Calculated properties

With HSE06, we obtain for titanium molybdenum silicide (Ti₃MoSi₂) (No. 123) (remark: doubtful: it includes the strain energy of another functional's geometry) a formation energy of -0.49 eV per atom.
Calculations on Na₃Cs₃H₄F₂ (No. 38) with SevenNet-l3i5 (machine-learned potential) yield a formation energy of -0.87 eV per atom.
Calculations on Co4SbAs3S4 (P1) with r2SCAN+rVV10 yield a formation energy of -0.51 eV per atom.
Calculations on VTa₄C₂N₃ (No. 156) with rSCAN yield a formation energy of -0.94 eV per atom.
With PBEsol, we obtain for lanthanum yttrium titanium oxide (LaY₂TiO) (No. 123) a formation energy of -1.07 eV per atom.
Calculations on HfGeS₂ (No. 166) with r2SCAN yield a formation energy of -1.01 eV per atom.
With r2SCAN+SOC, we obtain for Pd4Te (P-421c) a formation energy of -0.19 eV per atom.
Calculations on MgBePb2P4 (I-4) with PET-OMAD-S (machine-learned potential) yield a formation energy of 0.00 eV per atom.
With r2SCAN, we obtain for yttrium aluminum phosphide (YAlP₂) (No. 156) a formation energy of -0.88 eV per atom.
Calculations on potassium lanthanum titanium oxide (KLaTi₂O₆) (No. 12) with HSE06 yield a formation energy of -3.14 eV per atom.
With r2SCAN+rVV10, we obtain for Pb₃Si₂C₃ (No. 42) (remark: doubtful: it includes the strain energy of another functional's geometry) a formation energy of 0.74 eV per atom.
With RPA@PBEsol, we obtain for the Cr-Al compound CrAl₂ (No. 191) (remark: doubtful: it includes the strain energy of another functional's geometry) a formation energy of 0.03 eV per atom.
With r2SCAN, we obtain for In₄ZnP₄Se (No. 160) a formation energy of -0.46 eV per atom.
With SevenNet-0 (machine-learned potential), we obtain for Sc2GaAl (Pmma) (remark: doubtful: it relaxed to a cell whose proportions differ from the given one's by over 8%) a formation energy of -0.57 eV per atom.
Calculations on barium calcium gold silicide (BaCaAu₄Si₄) (No. 65) with TM yield a formation energy of -0.46 eV per atom.
With PET-OMat-S (machine-learned potential), we obtain for magnesium yttrium palladium silicide (Mg₃Y₃PdSi₂) (No. 189) a formation energy of -0.68 eV per atom.
With PBEsol, we obtain for TiNbAl (Imm2) a formation energy of -0.23 eV per atom.
Calculations on AlInGa2O6 (Cm) with r2SCAN+D3(BJ) yield a formation energy of -2.24 eV per atom.
Calculations on Nb3SeS5 (R3) with r2SCAN (remark: doubtful: it includes the strain energy of another functional's geometry) yield a formation energy of -1.15 eV per atom.
Calculations on K3MoO3F3 (R3) with r2SCAN yield a formation energy of -2.68 eV per atom.
Calculations on Fe₂BaSbAs (No. 107) with r2SCAN (remark: doubtful: the cells may be in different spin or electronic states, so their differences needn't come from the stated change) yield a formation energy of -0.25 eV per atom.
Calculations on HfMoTi2Si4 (Pm) with AM05 yield a formation energy of -0.73 eV per atom.
With MS-PBEl, we obtain for Ti3In (P4/mmm) (remark: doubtful: it includes the strain energy of another functional's geometry) a formation energy of -0.14 eV per atom.
With r2SCAN, we obtain for barium magnesium hydride (Ba₂MgH₆) (No. 164) a formation energy of -0.57 eV per atom.